r2SCAN meta-GGA run on LiPtH3 [Cmcm] finished: ρ_calc = 7.28 g/cm3, formation energy with respect to competing phases = 90 meV per atom, cohesive energy = 3.14 eV per atom, density of states at the Fermi level = 0.05 per eV per atom
r2SCAN meta-GGA run on VWSi2 [P2/m] (remark: the magnetic order is undecided) finished: max. atomic moment = 1.27 μB, saturation magnetization = 0.00 T, absolute DOS spin polarization at E_F = 0.00 %, energy change from FM to the most stable non-FM ordering = -2 meV per magnetic atom